{"formula": "C10H8N2", "sg": "No. 14", "xc": "G0W0+BSE", "exciton binding energy (lowest direct state) [eV]": 1.361, "energy of the first bright exciton [eV]": 4.187, "real part of the complex refractive index at 589 nm with excitonic effects": 1.762}
{"formula": "WFeB2", "sg": "No. 62", "xc": "PET-OMat-S (machine-learned potential)", "formation energy [eV per atom]": -0.30}